[r2SCAN on r2SCAN+rVV10 geometries] pristine W(110), surface W atom (bonded to 10 W, and to Al of the adsorbate; level with the adsorbate-free surface's top heavy atom) beside intact adsorbed AlCl3, θ = 0.88 nm⁻² (remark: at best metastable, as a reacted form is lower): Bader charge of W (ground state) = -0.40 e, Bader charge of W (with the core hole, counting its charge) = -1.05 e